crystal & system & method & remark & result \\
\hline
rhombohedral NiS (11$\bar{2}$0) deposited on cation-ordered rock-salt Li$_{3}$NbO$_{4}$ (110) & - & r2SCAN+rVV10 & - & shortest nearest-neighbor distance across the interface 1.90 Å; interface dipole Δ 1.35 eV \\
Cu (110)/1L-ZrSe$_{3}$ junction & - & r2SCAN+rVV10 & the sheet didn't stay whole & work of adhesion W$_{adh}$ for rigid separation 1.657 J/m^2; interface distance d 2.112 Å; contact work function 4.464 eV; change in vacuum level upon adsorption of the 2D material 0.505 eV \\
K on InAlAs$_{2}$ (110) & - & r2SCAN meta-GGA & - & γ$_{int}$ -0.27 J/m^2 \\
crystalline Mo$_{3}$TaC$_{4}$–ZrO$_{2}$ interface, with 4.5 O/nm² at the interface & - & r2SCAN with HSE06 band edges & a learned potential made the glass; doubtful & p-type Schottky barrier height 3.732 eV \\
Sr (111)/MoC (10$\bar{1}$1) (tungsten carbide type) stack & - & r2SCAN+rVV10 & - & interfacial work of separation 1.93 J/m^2; metal–substrate work of adhesion W$_{a}$ (not exceeding 2σ_metal) 0.86 J/m^2; Young contact angle θ$_{Y}$ 0 deg; interface spacing 2.51 Å \\
Co (0001)/HfO$_{2}$ (001) (tetragonal zirconia structure) stack & - & r2SCAN+rVV10 with HSE06 band edges & - & n-type Schottky barrier height 1.88 eV \\
cubic MgAu (110) deposited on cubic CoSi$_{2}$ (111) & - & r2SCAN+rVV10 & - & interfacial work of separation 2.28 J/m^2; shortest nearest-neighbor distance across the interface 2.42 Å; contact potential difference V$_{CPD}$ -1.05 eV \\
R-3m Bi2Te2S(0001) on I41/amd GdVO4(100) & - & r2SCAN+rVV10 with HSE06 band edges & 4f levels left out & valence band step from GdVO$_{4}$ to Bi$_{2}$Te$_{2}$S 3.15 eV \\
ScIn$_{3}$ on AlGaAs$_{2}$ (110) & - & r2SCAN meta-GGA & - & γ$_{int}$ 0.44 J/m^2 \\
antimony substituted for germanium or silicon at the interface of Si$_{0.75}$Ge$_{0.25}$ grown on Si(001) & 1.69×10¹⁴ cm⁻² & r2SCAN meta-GGA & the alloy is an ordered stand-in & interfacial segregation energy (Si bulk reference) -0.02 eV; segregation energy from bulk Si$_{0.75}$Ge$_{0.25}$ 0.01 eV; partition energy in Si$_{0.75}$Ge$_{0.25}$ relative to Si -0.03 eV \\
Ta (111)/1L-phosphorene junction & - & r2SCAN+rVV10 with HSE06 band edges & the sheet didn't stay whole; this method failed a lab check: a barrier's change between two contacts, against spectra & n-type Schottky barrier height 0.954 eV; p-type Schottky barrier height 0.563 eV \\
cubic LaRu$_{2}$ (110) deposited on orthorhombic HfGeTe$_{4}$ (010) & - & r2SCAN+rVV10 & this method failed a lab check: work of separation & interfacial work of separation 1.57 J/m^2 \\
cubic Rb$_{2}$Se (111) deposited on monoclinic Nb$_{2}$O$_{5}$ (100) & - & r2SCAN+rVV10 & - & interfacial work of separation 0.34 J/m^2; shortest nearest-neighbor distance across the interface 2.96 Å; interface dipole Δ -1.78 eV \\
YIr on AlN (0001) & - & r2SCAN with HSE06 band edges & this method failed its lab check & n-type Schottky barrier height 2.53 eV; p-type Schottky barrier height 3.07 eV \\
GaAs with a Tb$_{0.7}$Zr$_{0.3}$O$_{1.65}$ overlayer & - & dielectric-dependent PBE0 & a learned potential made the glass; this method failed its lab check; 4f levels left out & theoretical band-gap energy of the gate insulator 5.709 eV \\
trigonal Co$_{2}$AlSi$_{2}$ (11$\bar{2}$0) on a spinel Ag$_{2}$MoO$_{4}$ (110) substrate & - & r2SCAN+rVV10 with HSE06 band edges & this method failed a lab check: a barrier's change between two metals on one substrate & n-type Schottky barrier height 1.48 eV; p-type Schottky barrier height 2.02 eV \\